single W adatom on Ru(0001) with Pd in a quarter of its top layer
functional: transition-state theory on RPBE with r²SCAN+rVV10's prefactor
remark: not checked against measurements; the added element's arrangement is assumed
hopping rate per path in the easiest direction at 25 °C: 2.1e-16 s⁻¹
hopping rate per path in the easiest direction at 100 °C: 9.2e-11 s⁻¹
hopping rate per path in the easiest direction at 250 °C: 0.00025 s⁻¹
hopping rate per path in the easiest direction at 400 °C: 0.89 s⁻¹